Calculated properties

La2NiN in Cmcm by r²SCAN → formation enthalpy -0.89 eV per atom
bismuth niobate (BiNbO4) in Pnna by HSE06+D3 → formation enthalpy -2.14 eV per atom
F2 N2 O4 Xe1 in P-1 by optB86b-vdW → formation enthalpy -0.46 eV per atom
Cl2 S1 Sr2 in R-3m by HSE06+D3 → formation enthalpy -2.63 eV per atom